First-principles data

| crystal | case | method | remark | result |
|---|---|---|---|---|
| a-In–Ga–Zn–O with cation ratio In:Ga:Zn = 2:1:1 | O atom (bonded to 3 In and 1 Ga; 2.48 Å from the defect) at an O vacancy holding two H (charge +2; as one H on metal and a hydroxyl; the missing O was bonded to 3 In; nearest metals In at 1.9 Å, In at 2.1 Å, In at 2.3 Å, In at 3.1 Å and Ga at 3.3 Å) | DFT (r2SCAN) | such values missed their lab check; a learned potential made the glass; the sign means little, as η is near 1 | nuclear quadrupole coupling constant C_Q of ¹⁷O 1.60 MHz; quadrupolar asymmetry 0.97 |
| amorphous Ga-Zn mixed oxide with a molar Ga-to-Zn ratio of 5:1 | O atom (bonded to 2 Ga at 1.77 to 1.79 Å), melt-quench model no. 2, without defects | HSE06 on r2SCAN geometries | such values missed their lab check; a learned potential made the glass | nuclear quadrupole coupling constant C_Q of ¹⁷O -5.29 MHz |
| InGaZnO4 in the amorphous state | O atom (bonded to 1 In and 2 Zn; 3.27 Å from the defect) at interstitial H (charge -1; as a hydroxyl; nearest metals Zn at 2.4 Å, Zn at 2.4 Å, Zn at 2.5 Å, In at 2.7 Å and Ga at 2.8 Å) | HSE06 on r2SCAN geometries | such values missed their lab check; a learned potential made the glass; metals trap two of the electrons, and in HSE06 such forms are almost never as stable as charge +1; includes a lasting rearrangement of the glass | nuclear quadrupole coupling constant C_Q of ¹⁷O 5.45 MHz |
| Ga2O3 in the amorphous state | O atom (bonded to 3 Ga at 1.82 to 1.85 Å), melt-quench model no. 3, without defects | HSE06 on r2SCAN geometries | such values missed their lab check; a learned potential made the glass | nuclear quadrupole coupling constant C_Q of ¹⁷O 5.77 MHz |